Simulation summary

Crystal; Space group; Functional; Average altermagnetic spin splitting (PBE) [eV]; max. AM spin splitting (DFT-PBE) [eV]; Highest magnetic moment on any atomic site at the PBE level [μ_B]
orthorhombic MgMn4Te5; Cmcm; PBE, unrelaxed; 0.133; 0.61; 4.16
Co2(PO4)F; I41/amd; PBE, unrelaxed; 0.079; 0.49; 2.49
tetragonal LiCoMnF6; P4_2nm; PBE, unrelaxed; 0.062; 0.37; 3.25
orthorhombic V3NF5; Pmn2_1; PBE, unrelaxed; 0.039; 0.16; 1.72